| Formula | Symmetry | Case | Theory | Remark | Segregation energy E_seg (negative if favourable) in locally hexagonal stacking, 1.0 Å from the fault centre on the anion-face side [eV] | E_seg (cubic stacking, 1.6 Å from the fault midplane toward the cation face) [eV] |
|---|---|---|---|---|---|---|
| BP | F-43m | Zr on B's site at the coherent twin boundary on (111), a rotation twin, charge +1, relative to its site in the bulk on the polar fault's lower-energy side | PBEsol on rescaled r2SCAN geometries (VASP) | not checked against measurements; uncertain by about 0.005 eV from the potential step across the fault | 0.275 | -0.050 |